DFT results

Crystal & Space group & System & Functional & Remark & Result \\
\hline
hydroxylated α-Al2O3(0001), with 15.3 bridging OH per nm² & - & reaction O-AlMe(OiPr)* + H2O2 → O-Al(OMe)(OiPr)* + H2O (oxidant's insertion; following O-H* + AlMe2(OiPr) → O-AlMe(OiPr)* + CH4; the grafted Al is bonded to one O and one OH of the surface), 1.37 nm² cell & ωB97M-V//r2SCAN+rVV10 & not checked against measurements; its electronic state is in doubt & transition-state energy relative to the adsorbed state 1.24 eV; saddle-point energy relative to the separated reactants 0.29 eV; reverse reaction barrier relative to the adsorbed product state 4.98 eV \\
TS2 for the aqueous Br2 oxidation of the Cd-S bond in the Cd(OH)(H2O)2-SH cluster model of CdS & - & 3 further explicit waters, etchant at 1 mol/L, multistep oxidation; at this point: Br-Br breaks and 2 H transfers & B3LYP-D4/C-PCM & - & d(Cd–S) for the bond to the leaving group 2.641 Å; magnitude of the imaginary wavenumber 638 cm⁻¹ \\
bare (111)-oriented Ir & - & band of the antisymmetric deformation of CH3 bonded to C (4 modes per cell) at the reacting site after the step ZnEt* → Zn* + Et* (earlier: ZnEt2 dissociates at its bond to Et), cell area 1.0 nm² & r2SCAN+rVV10 & such values missed their lab check in r2SCAN+rVV10; noisy force constants; the product may have lower forms & harmonic vibrational frequency (intensity-weighted average) 1444 cm⁻¹; harmonic wavenumber after deuteration (H → D) 1050 cm⁻¹ \\
amorphous oxide with a metal composition of In:Ga:Zn = 2:1:1 & - & nearest metal to an H on metal at interstitial H (charge -1) & LAK ΔSCF on r2SCAN geometries & not checked against measurements; a learned potential made the glass; some sites include a lasting rearrangement of the glass; most sites probably have a lower form & 1σ scatter in ΔE_B(Ga 2p) over 8 sites where the atom is Ga 0.33 eV \\
single Cu atom adsorbed on the Ru(0001) surface at 1/4 ML N coverage & - & - & transition-state theory on r2SCAN+rVV10 & not checked against measurements; the slab's magnetism may be an artefact; the added element's arrangement is assumed; the prefactor is assumed, and may be tenfold off; only a scale, as the barrier is under 3 kT & rate constant k_hop(400 °C) per path, easiest direction 8.9e+11 s⁻¹ \\
bixbyite indium oxide & Ia-3, No. 206 & defect pair of H in an interstitial position and interstitial O, N↑ − N↓ equivalent to 1 μB at q = +2 and 0 μB at q = +1, higher-lying local minimum at q = +2 & HSE06 & the pair isn't bound at some charges; the host itself traps this carrier about as well & (2+/+) defect level above the top of the valence band 0.24 eV; (2+/+) defect level below the bottom of the conduction band 2.36 eV \\
interstitial hydrogen in amorphous indium silicon oxide (In:Si = 14:1) & - & E_F at CBM, ½H2 as reference state, 152-atom structure no. 2 & DD-PBE0 & a learned potential made the glass; the activation energy is too high, to judge by measurements on In-Ga-Zn oxides & E_f + E_m (lowest formation energy, long-range migration barrier), q = +1 0.11 eV \\
aqueous H3PO4 + SiF3-OSiH3 (SiO2 cluster model), fourth transition state of Si-O bond cleavage & - & 6 further explicit waters, etchant at 1 mol/L, associative path; at this point: Si-O breaks & ωB97M-V/SMD//B3LYP-D4 & - & Wiberg bond index (WBI) for the Si-O bond to the departing group 0.07; IAO atomic charge at the Si centre 1.99 e; IAO charge on the leaving O -0.88 e \\
β-silicon nitride & - & Ag dopant on a Si site, charge +1, spin 2, about Cs symmetry, nucleus: Si with 4 N at 1.71 to 1.76 Å, 1.76 Å from the atom with the most spin, the higher in axial coupling's size of 2 such & HSE06 & the ground state is unsure; the isotropic part lacks core polarization & ²⁹Si HFC A_xx (principal value of smallest magnitude) 7.23 MHz; intermediate-magnitude principal value of the ²⁹Si hyperfine tensor 7.88 MHz; largest-magnitude principal component of A(²⁹Si) 7.93 MHz \\
mono-H-terminated Ge(111), one H per top-layer Ge & - & etch step (*Ge)SiI3 + I(g) → *Ge• + SiI4(g) (I• breaking the last Si-Ge back bond, from the Si side), 1.25 nm² surface cell & HSE06-D3(BJ)//r2SCAN+rVV10 & not checked against measurements; without the halogen atom's spin-orbit coupling & pre-reaction adsorption energy, negative for a bound state -0.43 eV; reaction energy from the separated reactants to the separated products, at the best site found 0.08 eV \\
Sn_i in Si-rich a-SiN:H with 13 at.% H & - & q = 0 e, averaged over the simulation cells & r²SCAN & the glass is a bond-switching model & total magnetisation at the starting point of the migration path 0.0 μB; closest-atom distance from Sn at the starting site for migration 2.13 Å; lattice strain energy of the amorphous network before the migration jump 3.62 eV \\
amorphous In-Ga-Zn oxide (In:Ga:Zn = 4:2:3) & - & O atom (bonded to 2 In and 1 Ga; 3.98 Å from the defect) at an O vacancy (charge 0; the missing O was bonded to 2 In and 2 Zn; nearest metals Zn at 1.8 Å, In at 1.9 Å, Zn at 2.1 Å, In at 2.4 Å and Ga at 3.4 Å) & LAK on r2SCAN geometries & such values missed their lab check; a learned potential made the glass & C_Q (e²qQ/h) of ¹⁷O 4.53 MHz \\
m-hafnium oxide & - & defect pair of an In dopant on a Hf site and Li in an interstitial position, minimum-energy configuration at every charge state & HSEsol & not checked against measurements & Ω_rel for q = +1 with E_F at the valence-band maximum 6.2 Å^3; relaxation volume of the defect with charge +1, electron chemical potential at the CBM 8.0 Å^3 \\
tetragonal BaTiO3 & P4mm & Ir on Ti's site, with the pure elements as reservoirs & HSE06 & the perfect host is probably unstable at 0 K; a hybrid suits this metal reservoir poorly; not checked against measurements & formation energy ΔE_f with the Fermi level at the center of the bandgap 7.94 eV; most stable charge state with the Fermi level at midgap 0.00 e; defect formation energy at the valence band maximum (q = +3) 4.74 eV; defect formation energy at the valence band maximum (q = +2) 5.00 eV; defect formation energy at the valence band maximum (q = +1) 6.29 eV; defect formation energy at the valence band maximum (q = 0) 7.94 eV \\
P21/c Hf0.5Zr0.5O2 co-doped with 3.12% Sc on the cation sublattice and 1.56% F on the anion sublattice & - & 0 GPa, Zr16Hf15ScO63F quasirandom supercell, single configuration & r2SCAN+rVV10 & - & mean strain-clamped static permittivity, electronic plus ionic 18.3; lowest eigenvalue of the clamped static dielectric tensor 15.1; intermediate principal value of the clamped static dielectric tensor 19.2; largest principal static relative permittivity ε^S 20.7 \\
gaseous CoH(iPr-amd) & - & name: (N,N'-diisopropylacetamidinato)hydridocobalt & B2GP-PLYP-D3(BJ)//ωB97X-D3(BJ) & not checked against measurements; spin-contaminated & adiabatic electron affinity 0.73 eV; VDE of the anion 1.06 eV \\
isolated GaN(10-10) slab of 6 cation planes built from the P6_3mc wurtzite phase & - & adsorbate-free (2 × 1) surface unit cell & r2SCAN+rVV10 & not checked against measurements & average net cation charge from Bader analysis in cation layer 1 from the surface, mean of both surfaces 1.57 e; average net cation charge from Bader analysis in cation layer 2 from the surface, mean of both surfaces 1.61 e; average net cation charge from Bader analysis in cation layer 3 from the surface, mean of both surfaces 1.62 e \\
aqueous cleavage of the Si-B bond of SiH2(OH)-BH3⁻ (a cluster model of boron-doped silicon) by water (helped by NH3) & - & direct reaction in 1 M etchant without forming an adduct, 3 extra explicit solvent waters & r2SCAN-D4/SMD//B3LYP-D4 & this method missed its lab check & Gibbs free energy of activation ΔG‡ at 25 °C for the greatest climb from the reactants or any previously reached minimum 120.3 kJ mol⁻¹; lg(k/s⁻¹) per bond from Eyring theory at 25 °C and c(etchant) = 1 mol/L -8.3 \\
Ag3 adsorbed on single-layer 1T-SnS2 & - & lowest in energy among the flat-lying isomers & r2SCAN+rVV10 & - & shortest Ag-Ag internuclear distance in the cluster 2.65 Å; d_min to surface S 2.49 Å; total Bader charge of the cluster 0.63 e; cluster-projected net spin moment, Hirshfeld scheme 0.0 μB; E_adh (vs. isolated cluster at its as-adsorbed geometry, positive if bound) 2.64 eV \\
interstitial fluorine in amorphous gallium zinc oxide (Ga:Zn = 2:1) & - & at a site where it rests at charge -1 as a fluoride ion, with F bonded to Zn at 2.05 Å, Zn at 2.09 Å, Zn at 2.29 Å, Zn at 2.33 Å, Fermi level at the conduction band minimum, against ½F2 & HSE06 (relaxed in HSE06) & a learned potential made the glass; not checked against measurements; one site in one model; includes a lasting rearrangement of the glass & E_f (q = -1) -3.79 eV \\
non-crystalline Ga-Zn oxide of metal composition Ga:Zn = 1:2 & - & O atom (bonded to 4 Zn; 3.22 Å from the defect) at an O vacancy holding one H (charge +1; as H on metal; the missing O was bonded to 1 Ga and 3 Zn; nearest metals Zn at 1.7 Å, Zn at 2.3 Å, Zn at 2.5 Å, Zn at 2.6 Å and Ga at 3.3 Å) & r²SCAN & not checked against measurements; a learned potential made the glass; includes a lasting rearrangement of the glass; without the cell's charged background, about 0.2 eV higher per unit of positive charge; with the core hole its sign may differ & initial-state chemical shift of the O 1s binding energy from its mean in the defect-free film 0.27 eV; initial-state O 1s core-level shift (CLS) from the same atom's binding energy in the pristine structure 0.33 eV \\
rhombohedral lanthanum aluminate & - & defect pair of a Ca dopant on a La site and a Mg dopant on an Al site, net charge 0 e & r²SCAN & such values missed their lab check & O 1s BE shift vs. defect-free bulk in the initial-state approximation (single atom 4.1 Å from the defect centre, higher-valued of 2 environments at this distance) 0.10 eV; initial-state O 1s BE shift vs. pristine bulk (one atom, 4.3 Å from defect center) 0.29 eV; initial-state O 1s BE shift vs. pristine bulk (one atom, 5.0 Å from defect center) 0.35 eV \\
NH3-promoted aqueous hydrolysis of the Si-O bond at Si(OH)2-O in the SiO2 ring model Si(OH)2O(SiH2O)4 & - & 3 additional explicit water molecules, 1 M etchant, associative mechanism & PBE0-D3(BJ)/SMD//B3LYP-D4 & this method missed its lab check & relative Gibbs energy of the pre-reactive complex (25 °C, separated reactants as zero) -4.1 kJ mol⁻¹; free energy of TS1 (Si–O formation with H transfer) relative to the isolated reactants at 25 °C 43.0 kJ mol⁻¹; relative Gibbs energy of the intermediate adduct (25 °C, separated reactants taken as zero) 35.9 kJ mol⁻¹; Gibbs free energy of TS2 (Si–O bond cleavage) relative to the separated reactants at 25 °C 56.8 kJ mol⁻¹; G(product complex) − G(separated reactants) at 25 °C 7.1 kJ mol⁻¹ \\
aluminum arsenide (AlAs) & F-43m, No. 216 & Al vacancy at the As core of the 30° Shockley partial, Burgers vector 1/6⟨112⟩, line along ⟨110⟩, glide plane (111), core structure: glide set, with its core atoms paired along the line, one defect per 16.1 Å of line & dielectric-dependent r2SCAN hybrid on r2SCAN geometries & the same calculation in r2SCAN missed its lab check in Si; includes the potential of a charged line, which depends on the cell & defect–dislocation interaction energy at defect charge q = -2, with attraction counted as positive 1.32 eV \\